DFT results

K2IrCuH6 (P-3m1)
functional: DFT (r2SCAN)
absolute value of the nuclear quadrupole coupling constant of copper: 56.2 MHz
position of the highest-frequency peak in the copper NQR spectrum: 28.1 MHz
EFG Vzz (H): 1.11 ×10²¹ V/m²
EFG asymmetry parameter η at the H site: 0.08
absolute value of the nuclear quadrupole coupling constant of hydrogen: 0.076 MHz
position of the highest-frequency peak in the hydrogen NQR spectrum: 0.059 MHz

Y4SbSe2 (Cmcm)
functional: r²SCAN+rVV10
real dielectric function ε1(633 nm): -0.44
ε2 at 633 nm: 11

BaPbIn2Br6 (R3)
functional: r²SCAN shifted to the HSE06 gap with spin–orbit coupling
ordinary index no at 589 nm (E ⊥ c): 2.32
refractive index at 589 nm for light polarized along c: 2.38

SrPt4P6 (C2/c)
functional: r²SCAN shifted to the HSE06 gap
refractive index extrapolated to infinite wavelength: 3.95
optical permittivity ε_opt: 15.6
optical constant n at 589 nm: 4.67
Δn (long-wavelength limit): 0.128
Δn(589 nm): 0.255
absorption threshold for vertical transitions at α = 1 μm⁻¹: 1.10 eV